According to DFT (r2SCAN), an O atom (bonded to 2 In and 2 Ga; 3.88 Å from the defect) at an O vacancy holding one H (charge +1; as H on metal; the missing O was bonded to 3 In and 1 Ga; nearest metals Ga at 1.9 Å, In at 2.1 Å, In at 2.3 Å, In at 2.7 Å and In at 3.6 Å) in amorphous InGaO_x (In/Ga = 1/2) (remark: such values missed their lab check; a learned potential made the glass; the sign means little, as η is near 1) has a ¹⁷O quadrupolar coupling constant C_Q of 2.92 MHz and a quadrupolar asymmetry of 0.96.

According to DFT (r2SCAN), an O atom (bonded to 1 In and 2 Ga at 1.83 to 2.15 Å) in amorphous In-Ga oxide (In:Ga = 3:1) (defect-free, quenched sample 8) (remark: such values missed their lab check; a learned potential made the glass) has a ¹⁷O quadrupolar coupling constant C_Q of 4.89 MHz and a quadrupolar asymmetry of 0.17.

At the HSE06 on r²SCAN geometries level, an O atom (bonded to 2 Ga and 1 Zn; 3.53 Å from the defect) at an O vacancy holding one H (charge -1; as H on metal; the missing O was bonded to 2 In, 1 Ga and 1 Zn; nearest metals Ga at 1.6 Å, In at 2.1 Å, In at 2.2 Å, Zn at 2.9 Å and Zn at 3.0 Å) in amorphous In-Ga-Zn oxide (In:Ga:Zn = 3:2:1) (remark: such values missed their lab check; a learned potential made the glass; it may ionize in a larger cell; metals trap two of the electrons, and in HSE06 such forms are almost never as stable as charge +1) shows a ¹⁷O quadrupolar coupling constant C_Q of 5.60 MHz.

At the DFT (r2SCAN) level, an O atom (bonded to 1 Ga and 2 Zn at 1.80 to 1.95 Å) in non-crystalline In–Ga–Zn oxide with [In]:[Ga]:[Zn] = 1:3:6 (quenched structure 6, no defects) (remark: such values missed their lab check; a learned potential made the glass) shows a ¹⁷O quadrupolar coupling constant C_Q of -2.94 MHz and a quadrupolar asymmetry of 0.51.

According to DFT (r2SCAN), an O atom (bonded to 2 Ga and 1 Zn at 1.82 to 2.26 Å) in amorphous Ga-Zn oxide (Ga:Zn = 5:1) (defect-free, quenched sample 5) (remark: such values missed their lab check; a learned potential made the glass; the sign means little, as η is near 1) has a ¹⁷O quadrupolar coupling constant C_Q of 3.08 MHz and a quadrupolar asymmetry of 0.98.

At the DFT (r2SCAN) level, an O atom (bonded to 2 In and 1 Zn; to 3 In and 1 Zn without the defect; 3.34 Å from the defect) at an O vacancy (charge +2; the missing O was bonded to 2 In and 1 Zn; nearest metals In at 2.4 Å, Zn at 2.5 Å, In at 2.6 Å, In at 3.3 Å and In at 3.6 Å) in non-crystalline In–Ga–Zn oxide with [In]:[Ga]:[Zn] = 10:1:1 (remark: such values missed their lab check; a learned potential made the glass; the structure isn't a minimum in HSE06; includes a lasting rearrangement of the glass) shows a ¹⁷O quadrupolar coupling constant C_Q of 3.76 MHz and a quadrupolar asymmetry of 0.88.

According to HSE06 on r²SCAN geometries, an O atom (bonded to 1 In and 2 Ga at 1.80 to 2.16 Å) in amorphous InGaO_x (In/Ga = 2/1) (quenched structure 5, no defects) (remark: such values missed their lab check; a learned potential made the glass) has a ¹⁷O quadrupolar coupling constant C_Q of 5.51 MHz.

According to LAK on r²SCAN geometries, an O atom (bonded to 2 In, 1 Ga and 1 Zn; 3.91 Å from the defect) at an O vacancy holding two H (charge 0; as two H on metals; the missing O was bonded to 2 In and 1 Zn; nearest metals Zn at 2.0 Å, In at 2.1 Å, Zn at 2.9 Å, In at 3.1 Å and Zn at 3.4 Å) in non-crystalline In–Ga–Zn oxide with [In]:[Ga]:[Zn] = 2:1:2 (remark: such values missed their lab check; a learned potential made the glass; includes a lasting rearrangement of the glass) has a ¹⁷O quadrupolar coupling constant C_Q of -1.59 MHz.

According to HSE06 on r²SCAN geometries, an O atom (neighbours Ga at 1.86 Å (which has 4 O), Ga at 1.91 Å (4 O), Ga at 2.03 Å (4 O); 1.69 Å from the defect) at an O vacancy (charge +2; the missing O was bonded to 3 Ga; nearest metals Ga at 2.2 Å, Ga at 2.3 Å, Ga at 2.3 Å, Ga at 3.4 Å and In at 3.4 Å) in amorphous In-Ga oxide (In:Ga = 1:5) (remark: such values missed their lab check; a learned potential made the glass) has a ¹⁷O quadrupolar coupling constant C_Q of 5.93 MHz and a quadrupolar asymmetry of 0.23.

According to HSE06 on r²SCAN geometries, an O atom (bonded to 1 In and 2 Ga; 3.76 Å from the defect) at interstitial H (charge +1; as a hydroxyl; nearest metals Ga at 2.4 Å, Zn at 2.6 Å, Ga at 2.7 Å, Ga at 2.9 Å and Zn at 3.0 Å) in non-crystalline In–Ga–Zn oxide with [In]:[Ga]:[Zn] = 1:3:2 (remark: such values missed their lab check; a learned potential made the glass) has a ¹⁷O quadrupolar coupling constant C_Q of 5.89 MHz.

According to LAK on r²SCAN geometries, an O atom (bonded to 1 In, 1 Ga and 2 Zn; 2.74 Å from the defect) at an O vacancy with one H 4.4 Å away (charge +1; as H on metal; the missing O was bonded to 2 Ga and 1 Zn; the metals nearest to the vacant site are Ga at 1.8 Å, Ga at 2.0 Å, Zn at 2.7 Å, Zn at 2.9 Å and Zn at 3.2 Å) in amorphous InGaZnO$_4$ generated with a cooling rate of 3 K/ps (remark: such values missed their lab check; a learned potential made the glass; the sign means little, as η is near 1) has a ¹⁷O quadrupolar coupling constant C_Q of 2.46 MHz.

According to LAK on r²SCAN geometries, an O atom (bonded to 3 Ga; 3.17 Å from the defect) at interstitial H (charge +1; as a hydroxyl; nearest metals Ga at 2.6 Å, Ga at 2.6 Å, In at 2.7 Å, Zn at 2.8 Å and Ga at 2.8 Å) in non-crystalline In–Ga–Zn oxide with [In]:[Ga]:[Zn] = 2:3:1 (remark: such values missed their lab check; a learned potential made the glass; includes a lasting rearrangement of the glass) has a ¹⁷O quadrupolar coupling constant C_Q of 5.13 MHz.

According to LAK on r²SCAN geometries, an O atom (bonded to 2 In, 1 Ga and 1 Zn; 2.97 Å from the defect) at an O vacancy (charge 0; the missing O was bonded to 2 Ga and 1 Zn; nearest metals Zn at 1.3 Å, Ga at 1.5 Å, Ga at 2.9 Å, Ga at 3.2 Å and Ga at 3.3 Å) in non-crystalline In–Ga–Zn oxide with [In]:[Ga]:[Zn] = 1:4:1 (remark: such values missed their lab check; a learned potential made the glass) has a ¹⁷O quadrupolar coupling constant C_Q of -2.25 MHz.

At the DFT (r2SCAN) level, an O atom (bonded to 1 Ga and 2 Zn; 3.77 Å from the defect) at an O vacancy holding one H (charge -1; as H on metal; the missing O was bonded to 1 Ga and 3 Zn; nearest metals Ga at 1.6 Å, Zn at 1.8 Å, Zn at 2.1 Å, Zn at 2.7 Å and Ga at 3.2 Å) in amorphous GaZnO_x (Ga/Zn = 1/5) (remark: such values missed their lab check; a learned potential made the glass; metals trap two of the electrons, and in HSE06 such forms are almost never as stable as charge +1) shows a ¹⁷O quadrupolar coupling constant C_Q of 4.78 MHz and a quadrupolar asymmetry of 0.40.

At the DFT (r2SCAN) level, an O atom (bonded to 4 In and 1 Zn; to 3 In and 1 Zn without the defect; 3.01 Å from the defect) at an O vacancy holding one H (charge +1; as H on metal; the missing O was bonded to 2 In and 1 Zn; nearest metals Zn at 1.8 Å, In at 2.1 Å, In at 2.6 Å, In at 3.7 Å and Zn at 3.8 Å) in amorphous InZnO_x (In/Zn = 2/1) (remark: such values missed their lab check; a learned potential made the glass; includes a lasting rearrangement of the glass; the sign means little, as η is near 1) shows a ¹⁷O quadrupolar coupling constant C_Q of 1.34 MHz and a quadrupolar asymmetry of 0.92.

At the HSE06 on r²SCAN geometries level, an O atom (bonded to 2 Ga and 1 Zn; 3.54 Å from the defect) at interstitial H (charge +1; as a hydroxyl; nearest metals Ga at 2.3 Å, Zn at 2.5 Å, Zn at 2.5 Å, Ga at 2.9 Å and Ga at 3.1 Å) in amorphous Ga-Zn oxide (Ga:Zn = 2:1) (remark: such values missed their lab check; a learned potential made the glass) shows a ¹⁷O quadrupolar coupling constant C_Q of 5.40 MHz.

At the LAK on r²SCAN geometries level, an O atom (bonded to 1 In, 1 Ga and 2 Zn; 2.72 Å from the defect) at an O vacancy holding one H (charge -1; as H on metal; the missing O was bonded to 1 Ga and 2 Zn; nearest metals Ga at 1.6 Å, Zn at 1.7 Å, Zn at 2.3 Å, Zn at 3.1 Å and Zn at 3.2 Å) in non-crystalline In–Ga–Zn oxide with [In]:[Ga]:[Zn] = 1:1:4 (remark: such values missed their lab check; a learned potential made the glass; metals trap two of the electrons, and in HSE06 such forms are almost never as stable as charge +1) shows a ¹⁷O quadrupolar coupling constant C_Q of 2.11 MHz.

At the LAK on r²SCAN geometries level, an O atom (of a hydroxyl; neighbours In at 2.11 Å (which has 5 O), In at 2.18 Å (5 O), In at 2.27 Å (6 O); H at 0.995 Å; 0.99 Å from the defect) at interstitial H (charge -1; as a hydroxyl; nearest metals Ga at 2.3 Å, Ga at 2.6 Å, In at 2.6 Å, Ga at 2.7 Å and In at 2.7 Å) in amorphous InGaO_x (In/Ga = 1/1) (remark: such values missed their lab check; a learned potential made the glass; metals trap two of the electrons, and in HSE06 such forms are almost never as stable as charge +1; includes a lasting rearrangement of the glass) shows a ¹⁷O quadrupolar coupling constant C_Q of -4.15 MHz and a quadrupolar asymmetry of 0.71.

According to DFT (r2SCAN), an O atom (bonded to 2 In and 2 Zn at 2.00 to 2.18 Å) in amorphous In-Ga-Zn oxide (In:Ga:Zn = 2:1:3) (defect-free, quenched sample 6) (remark: such values missed their lab check; a learned potential made the glass) has a ¹⁷O quadrupolar coupling constant C_Q of 1.76 MHz and a quadrupolar asymmetry of 0.35.

At the HSE06 on r²SCAN geometries level, an O atom (bonded to 3 Ga; 2.83 Å from the defect) at an O vacancy holding one H (charge +1; as H on metal; the missing O was bonded to 3 Ga; nearest metals Ga at 1.7 Å, Ga at 2.1 Å, Ga at 2.3 Å, Ga at 3.3 Å and Ga at 3.3 Å) in amorphous Ga$_2$O$_3$ (remark: such values missed their lab check; a learned potential made the glass) shows a ¹⁷O quadrupolar coupling constant C_Q of 6.33 MHz.

According to LAK on r²SCAN geometries, an O atom (bonded to 3 In and 1 Ga; 3.36 Å from the defect) at an O vacancy holding one H (charge -1; as H on metal; the missing O was bonded to 2 In and 2 Zn; nearest metals In at 1.7 Å, In at 2.1 Å, Zn at 2.3 Å, Zn at 2.3 Å and In at 3.2 Å) in non-crystalline In–Ga–Zn oxide with [In]:[Ga]:[Zn] = 4:2:3 (remark: such values missed their lab check; a learned potential made the glass; metals trap two of the electrons, and in HSE06 such forms are almost never as stable as charge +1) has a ¹⁷O quadrupolar coupling constant C_Q of 2.15 MHz.

According to LAK on r²SCAN geometries, an O atom (bonded to 3 In; 3.21 Å from the defect) at an O vacancy holding one H (charge +1; as H on metal; the missing O was bonded to 4 In; nearest metals In at 2.1 Å, In at 2.1 Å, In at 2.4 Å, In at 2.5 Å and In at 3.5 Å) in amorphous In2O3 (remark: such values missed their lab check; a learned potential made the glass) has a ¹⁷O quadrupolar coupling constant C_Q of 5.35 MHz.

At the HSE06 on r²SCAN geometries level, an O atom (bonded to 4 Zn; 2.64 Å from the defect) at an O vacancy with one H 2.6 Å away (charge -1; as H on metal; the missing O was bonded to 4 Zn; the metals nearest to the vacant site are Zn at 1.5 Å, Zn at 1.6 Å, Zn at 1.8 Å, Zn at 2.1 Å and Zn at 3.5 Å) in amorphous GaZnO_x (Ga/Zn = 1/2) (remark: such values missed their lab check; a learned potential made the glass; metals trap two of the electrons, and in HSE06 such forms are almost never as stable as charge +1) shows a ¹⁷O quadrupolar coupling constant C_Q of -3.52 MHz.

At the DFT (r2SCAN) level, an O atom (bonded to 2 In and 1 Zn at 1.89 to 2.15 Å) in amorphous In-Ga-Zn oxide (In:Ga:Zn = 1:2:1) (defect-free, quenched sample 6) (remark: such values missed their lab check; a learned potential made the glass) shows a ¹⁷O quadrupolar coupling constant C_Q of 5.77 MHz and a quadrupolar asymmetry of 0.22.